Computed values

- one adsorbed iridium atom at a step with a triangular microfacet (B type) on the (111) surface of silver: r2SCAN+rVV10 (remark: the adatom is metastable, as it's lower once it enters or rearranges the surface; functionals disagree on its spin) distance to the nearest Ag atom (at the step's foot) 2.61 Å, Bader charge (at the step's foot) -0.37 e, magnitude of its Hirshfeld spin moment (at the step's foot) 1.03 μB